Computed values

HSE06 ΔSCF gives an As atom (bonded to 1 O at 2.00 Å, 1 Ga at 2.51 Å and 1 In at 2.70 Å; bonded to the added O; 1.1 Å into the In0.5Ga0.5As from the interface) at an As dangling bond (backed by one Al, one Ga and one In) with added OH (charge 0; 0.6 Å into the In0.5Ga0.5As from the interface) in a stack of Al₂O₃-covered, arsenic-terminated In₀.₅Ga₀.₅As(001) (remark: atoms' shifts narrowly missed their lab check; one small model of the interface; the alloy is an ordered stand-in) an As 3d core-level shift relative to the mean binding energy inside defect-free In₀.₅Ga₀.₅As of 1.20 eV.